Computed values

## otherwise hydrogen-covered silicon (001)-(2×1) surface, reaction SiHCl3(g) → SiCl3* + H* (dissociative adsorption) at the two atoms of one dimer (bare Si and bare Si), 2.36 nm² simulation cell
HSE06-D3(BJ)//r²SCAN+rVV10 with a ωB97M-V cluster correction results
remark: r2SCAN+rVV10 missed its lab check on barriers
barrier height referenced to the adsorbed state: 0.44 eV
apparent barrier referenced to separated reactants: -0.05 eV
energy barrier of the reverse step: 2.63 eV
overall activation energy, largest rise from any state to a later one: 0.44 eV